First-principles data

DFT-r2SCAN predicts that Al₅W in R32 (+1.2% [11̄00] uniaxial strain) has a N(E) within ~0.2 eV of E_F of 0.249 states/eV per atom, a strain energy of 1.359 meV per atom and a uniaxial tensile stress (negative in compression) of 2.367 GPa.

DFT-PBEsol gives B19′ TiNi (shear strain of +3.6% between the [100] and [010] directions) (remark: doubtful: it relaxed to a cell whose proportions differ from the given one's by over 8%) a N(E) within ~0.2 eV of E_F of 0.702 states/eV per atom, an average band velocity magnitude at E_F of 2.039 10⁵ m/s, a strain energy of 5.019 meV per atom and a shearing stress of 3.332 GPa.

PBEsol+SOC gives YZn3Ru2 in Cmmm (on the lattice of YZn3Co2) a N(E) within ~0.2 eV of E_F of 0.495 states/eV per atom.

r²SCAN+SOC gives ZnBaGe in P6₃/mmc ((0001)-plane biaxial strain: +2.4%) a N(E) within ~0.2 eV of E_F of 0.129 states/eV per atom.

HISS gives HgAu₂GeTe₄ in I4̄2m a N(E) within ~0.2 eV of E_F of 0.015 states/eV per atom.

DFT (LDA) predicts that Ir₂RuW in Amm2 has a N(E) within ~0.2 eV of E_F of 0.428 states/eV per atom.

DFT-HSE06 gives A15 IrCr₃ a N(E) within ~0.2 eV of E_F of 0.729 states/eV per atom.

DFT (LDA) predicts that ScAg2Ga in P4/mmm has a N(E) within ~0.2 eV of E_F of 0.487 states/eV per atom and an average band velocity magnitude at E_F of 4.916 10⁵ m/s.

r²SCAN+rVV10 gives InCuNi₂ in P4/mmm a N(E) within ~0.2 eV of E_F of 0.347 states/eV per atom and an average band velocity magnitude at E_F of 4.407 10⁵ m/s.

WC predicts that Mn5S4Se in Cm (remark: not the ground state) has a N(E) within ~0.2 eV of E_F of 0.312 states/eV per atom, a spin polarisation near the Fermi level of -65.35 % and a highest spin moment of any atom of 4.706 Bohr magnetons.

DFT-HSE06 gives InTi₃ in I4/mmm a N(E) within ~0.2 eV of E_F of 0.549 states/eV per atom and an average band velocity magnitude at E_F of 3.916 10⁵ m/s.

DFT (LDA) gives Mg2BC2 in I4/mmm a N(E) within ~0.2 eV of E_F of 0.193 states/eV per atom.

TM gives NiPt₂Fe in P4/mmm a N(E) within ~0.2 eV of E_F of 0.743 states/eV per atom, an average band velocity magnitude at E_F of 3.923 10⁵ m/s, a spin polarisation near the Fermi level of -56.74 % and a highest spin moment of any atom of 3.199 Bohr magnetons.

vdW-DF2 predicts that Mo2AlRh in Pmm2 has a N(E) within ~0.2 eV of E_F of 0.649 states/eV per atom and an average band velocity magnitude at E_F of 3.527 10⁵ m/s.

DFT-HSE06 gives Ta₂Hf₂CN₃ in P4mm a N(E) within ~0.2 eV of E_F of 0.288 states/eV per atom.

DFT-HSE06 gives CaMoB4 in P6/mmm a N(E) within ~0.2 eV of E_F of 0.182 states/eV per atom, an arithmetic mean of the Voigt and Reuss shear moduli of 203.2 GPa, a modulus of elasticity (Hill average) of 458.5 GPa, a c11 of 541.3 GPa, a c12 of 40.90 GPa and a c13 of 79.38 GPa.

DFT-r2SCAN predicts that CuAg in P-3m1 has a N(E) within ~0.2 eV of E_F of 0.281 states/eV per atom, a polarization-averaged intraband plasma energy of 8.736 eV, a free-carrier plasma energy in the ab plane of 8.731 eV, an intraband plasma energy for polarisation parallel to the c axis of 8.745 eV, a directionally averaged resistivity–mean free path product of 8.087 10⁻¹⁶ Ω m² and a ρλ perpendicular to the c-axis of 7.923 10⁻¹⁶ Ω m².

r²SCAN+SOC predicts that TiYLa₂ in Pmmm has a N(E) within ~0.2 eV of E_F of 1.321 states/eV per atom and an average band velocity magnitude at E_F of 2.884 10⁵ m/s.

r²SCAN+rVV10 gives V₂Se in P4/nmm a N(E) within ~0.2 eV of E_F of 0.755 states/eV per atom.

DFT-PBEsol predicts that IrCu5 in R32 has a N(E) within ~0.2 eV of E_F of 0.483 states/eV per atom, an arithmetic mean of the Voigt and Reuss shear moduli of 61.23 GPa, a modulus of elasticity (Hill average) of 166.4 GPa, a c11 of 293.5 GPa, a c12 of 174.7 GPa and a c13 of 127.1 GPa.

MN15-L gives MgZr3N in Pmmm (-1.2% uniaxial strain along [100]) a N(E) within ~0.2 eV of E_F of 0.571 states/eV per atom.

DFT-HSE06 gives Sr2ZrAlO6 in Fm-3m a N(E) within ~0.2 eV of E_F of 0.372 states/eV per atom.

DFT-HSE06 gives Cu₂Ta₃ in I4/mmm (at the lattice parameters of V₃Cu₂) a N(E) within ~0.2 eV of E_F of 0.392 states/eV per atom.

DFT-PBEsol gives Zn₃Pt₂Ba in P6/mmm a N(E) within ~0.2 eV of E_F of 0.368 states/eV per atom, an arithmetic mean of the Voigt and Reuss shear moduli of 36.27 GPa, a modulus of elasticity (Hill average) of 96.89 GPa, a c11 of 127.8 GPa, a c12 of 60.04 GPa and a c13 of 90.25 GPa.